First-principles data

At the BEEF-vdW level, tetragonal PdV4S8 (I-4m2, #119) shows a mean density of states in a window of roughly ±0.4 eV centred on EF of 0.967 states/eV per atom.